Simulation summary

SrVCoAs2 [I-4m2]
functional: DFT-r2SCAN
stiffness matrix element C11: 128 GPa
stiffness matrix element C12: 24.0 GPa
stiffness matrix element C13: 47.2 GPa
stiffness matrix element C33: 92.4 GPa
stiffness matrix element C44: 19.1 GPa
stiffness matrix element C66: 38.4 GPa

Ba2Zn(BO3)2 [C2/m]
functional: DFT-r2SCAN
stiffness matrix element C46: 13.2 GPa

MgZn2-type SmRu2
functional: DFT-r2SCAN
stiffness matrix element C11: 209 GPa
stiffness matrix element C12: 159 GPa
stiffness matrix element C13: 123 GPa
stiffness matrix element C33: 222 GPa
stiffness matrix element C44: 32.4 GPa

MgSc4S5 [I4/m]
functional: DFT-r2SCAN
stiffness matrix element C11: 203 GPa
stiffness matrix element C12: 57.7 GPa
stiffness matrix element C13: 38.9 GPa
stiffness matrix element C33: 226 GPa
stiffness matrix element C44: 43.5 GPa
stiffness matrix element C66: 57.7 GPa